Simulation summary

crystal; system; functional; remark; ⁶⁷Zn quadrupole coupling constant (C_Q) [MHz]
amorphous InGaZnO4 of low density (5.53 g/cm³); "Zn atom (bonded to 4 O; 3.24 Å from the defect) at an O vacancy holding one H (charge -1; as H on metal; the missing O was bonded to 3 In and 1 Ga; nearest metals Zn at 1.4 Å, In at 1.8 Å, In at 2.3 Å, Ga at 3.0 Å and Ga at 3.5 Å)"; HSE06 on r²SCAN geometries; "such values missed their lab check; a learned potential made the glass; metals trap two of the electrons, and in HSE06 such forms are almost never as stable as charge +1; includes a lasting rearrangement of the glass"; -23.0